tetragonal AgZnInSe3 (I-42d, #122), temperature: 300 by r2SCAN+rVV10 → max. principal κL (300 K, BTE, r2SCAN) 1.07 W/(m K), Tr(κL)/3 of the isotopically pure material at room temperature (BTE, r2SCAN functional) 1.03 W/(m K), four-phonon contribution to the total scattering rate of heat-carrying phonons at room temperature (BTE, r2SCAN) 33.4 %, phonon mean free path at which the normalized cumulative κL reaches 0.5 (BTE with r2SCAN, T = 300 K) 12.0 nm, lattice thermal conductivity along the a axis at room temperature from the Boltzmann transport equation with r2SCAN 1.07 W/(m K), lattice thermal conductivity along the b axis at room temperature (BTE, r2SCAN) 1.07 W/(m K)
tetragonal CuHg2AlTe4 (I-4, #82), temperature: 300 by r2SCAN+rVV10 → max. principal κL (300 K, BTE, r2SCAN) 1.28 W/(m K), Tr(κL)/3 of the isotopically pure material at room temperature (BTE, r2SCAN functional) 1.19 W/(m K), four-phonon contribution to the total scattering rate of heat-carrying phonons at room temperature (BTE, r2SCAN) 29.0 %, phonon mean free path at which the normalized cumulative κL reaches 0.5 (BTE with r2SCAN, T = 300 K) 101.7 nm, lattice thermal conductivity along the a axis at room temperature from the Boltzmann transport equation with r2SCAN 1.13 W/(m K), lattice thermal conductivity along the b axis at room temperature (BTE, r2SCAN) 1.13 W/(m K)